Simulation summary

GGA-PBE run on Ba1 O6 Pb1 Sn2 [No. 38], ε_biax = +2% in the (001) plane finished: volume per atom = 14.9 Å3/atom
GGA-PBE run on Pd2 Pt1 [No. 139], -1% strain applied along the [100] axis finished: DOS near EF (about ±0.2 eV) = 2.102 states/eV per atom, E_strain = 0.839 meV/atom, tension-positive uniaxial stress = -1.759 GPa
GGA-PBE run on Sn5Si3 [P-43m] finished: calculated density = 4.696 g/cc, mean nearest-neighbour distance = 2.674 angstrom, lattice parameter along the a axis = 6.212 angstrom, mean Sn-site bond distance (CN = 4) = 2.713 angstrom
GGA-PBE run on Cu1 In2 Li1 S4 [No. 82] finished: computed band-gap energy = 0.73 eV
GGA-PBEsol run on LaFeNi4 [P-6m2], +1.5% biaxial strain in the (0001) plane finished: strain perpendicular to the (0001) plane = -1.118 %
WC run on Bi1 Si3 [No. 229], ε_biax = -1% in the (001) plane (remark: doubtful) finished: average Fermi velocity = 8.920 10⁵ m/s
GGA-PBEsol run on BaSnO3 [Imma], -1.6% uniaxial strain along [001] finished: lattice parameter along the a axis = 5.859 angstrom, lattice constant b = 8.284 angstrom, length of lattice vector c = 5.758 angstrom, calculated density = 7.226 g/cc, mean nearest-neighbour distance = 2.222 angstrom, min. Sn–1NN distance = 2.054 angstrom [experiment: unstrained BaSnO3 (Pm-3m): density 7.24 g/cm³]
r2SCAN meta-GGA run on hcp Al finished: minimum optical phonon frequency ω_min at the Γ point (imaginary modes negative) = 157.0 cm-1